Computed values

Mg₃Cu₃S₄Te₂ (P3m1), at 2 GPa by MS-PBEl -> electronic density of states near the Fermi level (within about 0.4 eV) 0.561 states/eV per atom
Ti₄Al₃Ag (I4/mmm) by LDA (VWN) -> electronic density of states near the Fermi level (within about 0.4 eV) 0.979 states/eV per atom
HfV₃B₈ (P6/mmm) by r²SCAN+D3(BJ) -> electronic density of states near the Fermi level (within about 0.4 eV) 0.326 states/eV per atom
Hf2SiGe (Pmn21) by LDA -> electronic density of states near the Fermi level (within about 0.4 eV) 0.277 states/eV per atom
Ni₂PdSe₄ (Cmmm) by HISS -> electronic density of states near the Fermi level (within about 0.4 eV) 0.415 states/eV per atom
PdPtAu₂Cu₂In₂ (C222) by WC -> electronic density of states near the Fermi level (within about 0.4 eV) 0.327 states/eV per atom
MnV2 (I41/amd) by SCAN (remark: doubtful) -> electronic density of states near the Fermi level (within about 0.4 eV) 1.017 states/eV per atom, spin polarization near the Fermi level 3.02 %, largest local spin magnetic moment μ_spin 3.344 μ_B
Y₂ScPt₆Pd₃ (C2/m), (010)-plane biaxial strain: -0.75% by HSE06 -> electronic density of states near the Fermi level (within about 0.4 eV) 0.494 states/eV per atom, strain energy Es 1.963 meV per atom, mean in-plane normal stress in the tension-positive convention -2.441 GPa
La2PtSi3 (C2) by SCAN -> electronic density of states near the Fermi level (within about 0.4 eV) 0.451 states/eV per atom
IrGe (P6₃/mmc) by HISS -> electronic density of states near the Fermi level (within about 0.4 eV) 0.275 states/eV per atom, maximum phonon frequency at Γ (simulation cell) 237.5 1/cm
TiNbB₄ (Pmmm), 1:1 superlattice by r2SCAN -> electronic density of states near the Fermi level (within about 0.4 eV) 0.242 states/eV per atom, direction-averaged Drude plasma frequency 6.715 eV, product of resistivity and electron mean free path, averaged over directions 8.816 10⁻¹⁶ Ω m²
AgAu5Zn4 (C2/m) by PBEsol -> electronic density of states near the Fermi level (within about 0.4 eV) 0.252 states/eV per atom, maximum phonon frequency at Γ (simulation cell) 185.1 1/cm
Ni₃Se₄O₂ (R3) by r²SCAN+rVV10 -> electronic density of states near the Fermi level (within about 0.4 eV) 0.456 states/eV per atom, Hill shear modulus 19.11 GPa, Young's modulus (Voigt–Reuss–Hill average) 53.51 GPa, maximum phonon frequency at Γ (simulation cell) 674.9 1/cm, Poisson's ratio νH in the Hill approximation 0.400
CoMnB (Fmmm) by r2SCAN -> electronic density of states near the Fermi level (within about 0.4 eV) 0.697 states/eV per atom, spin polarization near the Fermi level -21.94 %, maximum phonon frequency at Γ (simulation cell) 591.1 1/cm, largest local spin magnetic moment μ_spin 1.867 μ_B
ZrSc3Fe2Pd2 (I4mm) by vdW-DF-cx -> electronic density of states near the Fermi level (within about 0.4 eV) 0.591 states/eV per atom
Hf₂CuAg (Cmm2) by LDA -> electronic density of states near the Fermi level (within about 0.4 eV) 0.520 states/eV per atom